First-principles data

cubic InAl3As4 (space group #215) by r²SCAN -> maximum zone-centre vibrational frequency of the computational cell 369.0 cm-1
hexagonal Ca3Ag3As2P (space group #174) by r²SCAN -> maximum zone-centre vibrational frequency of the computational cell 249.6 cm-1, mixing energy relative to CaAgP and CaAgAs in the P-62m structure 0.662 meV per atom